## amorphous Si3N4 with 4.3 NH2 and 4.3 NH per nm², surface N atom (bonded to 2 H and Si, and to Hf of the adsorbate; 0.1 Å above the adsorbate-free surface's top heavy atom) beside intact adsorbed Hf(OMe)4, coverage 0.86 per nm²
r2SCAN+rVV10 results
remark: one small patch, and a learned potential made the glass; the surface is metastable, as it has a lower form
r(N-H): 1.02 Å
r(N-Si): 1.77 Å
N(surface)-Hf(adsorbate) bond distance: 2.51 Å